First-principles data

| formula | system | functional | remark | result |
|---|---|---|---|---|
| amorphous SiO2 with 4.1 OH per nm² | band of the O-H stretch of OH bonded to Si (2 modes per cell) at the reacting site before the step O-H* + SiMe3Cl → O-SiMe3* + HCl, 1.5 nm² cell | r2SCAN+rVV10 | not checked against measurements; one small patch, and a learned potential made the glass | infrared intensity (per cell, field normal to the surface) 110 km/mol |
| (2×1) Si(001) with H termination everywhere else | band of the Ge-Si stretch of SiH3 bonded to Ge (mixed with the motion of the slab's own bonds; one mode per cell) at the reacting site after the step SiH3Cl(g) → SiH3* + Cl* (at neighbouring atoms of two dimers in one row (bare Ge and bare Ge)), 2.4 nm² per periodic cell | DFT (PBEsol) | not checked against measurements; the product may have lower forms; rough, from few k-points | infrared intensity (per cell, summed over both in-plane directions) 0.8 km/mol |
| NH₂/NH-terminated β-Si₃N₄(0001) (6.0 NH₂ nm⁻², 6.0 NH nm⁻²) | band of the antisymmetric deformation of CH3 bonded to Si (4 modes per cell) at the reacting site after the step N-H* + SiMe3Cl → N-SiMe2Cl* + CH4, 1.5 nm² per periodic cell | HSE06-D3(BJ) | not checked against measurements; the product may have lower forms | infrared intensity (per cell, field normal to the surface) 6.7 km/mol |
| hydroxylated α-Al₂O₃(0001) (15.3 bridging OH/nm²) | band of the bend of OH bonded to two Al (the 3rd highest in wavenumber of 3 such; 2 modes per cell) at the reacting site before the step O-H* + O-HfCl3* → (O)2HfCl2* + HCl (earlier: HfCl4 binds at O-H and loses Cl as HCl), 1.4 nm² per periodic cell | rev-vdW-DF2 | not checked against measurements; less sure, as it couples to atoms that were held | infrared intensity (per cell, field normal to the surface) 1.2 km/mol |